We ran r2SCAN with half a core hole on an O atom (of a hydroxyl; neighbours In at 2.09 Å (which has 5 O), Zn at 2.09 Å (4 O), In at 2.27 Å (6 O); H at 1.001 Å; 1.0 Å from the defect) at interstitial H (charge +1; as a hydroxyl; nearest metals In at 2.4 Å, In at 2.7 Å, Zn at 2.8 Å, Ga at 2.8 Å and In at 2.9 Å) in amorphous InGaZnO4 (1 eV broadening, energy scale calibrated to ZnO's measured peak) (remark: not checked against measurements; a learned potential made the glass) and found that its cross section at the 1st of 3 maxima in the O K-edge NEXAFS spectrum is 0.90 Mb, its oxygen K-edge photoabsorption cross section at peak 2 of 3 is 1.32 Mb and its O K-edge XAS peak height (absolute cross section, 3rd of 3 peaks) is 0.53 Mb.